crystal & space group & case & theory & remark & result \\
\hline
L12 SnPt$_3$ & Pm-3m & Ti$_{Sn}$, 1 in 8 & r2SCAN & - & energy of substitution -2.10 eV \\
Mn$_2$MgF$_6$ & R-3 & - & PBEsol & - & net spin moment 1.11 μB per atom \\
Pt$_5$YMg$_4$ & P4/mmm & - & HSE06 & doubtful: it includes the strain energy of another functional's geometry & heat of formation -1.01 eV/atom \\
Ni3Ge & - & (100) film, about 9 Å thick, with Cu for the outermost Ni & HISS & - & workfunction 4.68 eV \\
Ti$_2$HfSiC$_4$ & P3m1 & (11-20)-oriented surface, 8.4 Å film & PBEsol & - & electron affinity 3.18 eV \\
Zr$_5$Ge$_2$Sb & Fmmm & neutral Zr$_{i}$, 32-atom cell & HSE06 & - & DOS within ~0.4 eV of E$_F$ 0.563 states/eV per atom \\
CdMg$_3$Te$_4$ & P-4m2 & - & r2SCAN & - & cell parameter a 4.594 Å; c lattice constant 12.94 Å \\
AlGa$_5$P$_4$Sb$_2$ & Pmm2 & N$_{P}$ (next to 4 Ga), 1 in 8 & r2SCAN & - & computed gap between the highest occupied and lowest unoccupied levels 0.000 eV \\